amorphous SiO2 with 4.1 OH per nm², surface O atom (bonded to Si, and to C of the adsorbate; 2.3 Å below the adsorbate-free surface's top heavy atom) beside reacted CO2 (inserted into a surface Si-O bond), coverage 0.69 per nm² | r2SCAN ΔSCF on r2SCAN+rVV10 geometries (remark: its lab check passed, but had no case like this; one small patch, and a learned potential made the glass; the surface is metastable, as it has a lower form; other products may be lower) | O 1s BE (vs. E_vac of the adsorbate-free surface, one-point calibration to experiment) 539.49 eV | ΔBE(O 1s) vs. the substrate peak 1.29 eV | ΔBE_initial(O 1s) vs. substrate peak 1.18 eV | final-state (screening) contribution to the O 1s binding energy shift from the substrate line 0.11 eV